Simulation summary

surface step Ru(acac)3* → Ru(CH3C(O)CHC(CH2)O)(acac)2* + H* on a slab of Ru(10-15) carrying 10.6 preadsorbed B atoms per nm², 1.69 nm² cell, acac: acetylacetonate by harmonic transition-state theory on rev-vdW-DF2 (remark: this method missed its lab check on clean surfaces' barriers; the surface itself rearranges; the program warned about an electronic state; the search may have missed a lower arrangement of the layer; may be too fast, as any rise to the separated fragments isn't counted) -> log10 of the forward rate constant in s⁻¹ at 200 °C 9.2, log10 of the forward rate constant in s⁻¹ at 300 °C 9.9, log10 of the forward rate constant in s⁻¹ at 400 °C 10.4